yttrium sulfide (#167), carriers: electrons, per-atom: 0.1 | DFT (PBEsol) | superconducting transition temperature at a doping of 0.1 electrons per atom 6.3 K | superconducting T_c from an anisotropic calculation with 0.1 excess electrons/atom 6.9 K | λ_ep (electron-doped, 0.1 e⁻/atom) 0.71 | logarithmic moment ω_log of the Eliashberg function at a doping level of 0.1 e⁻/atom 15.7 meV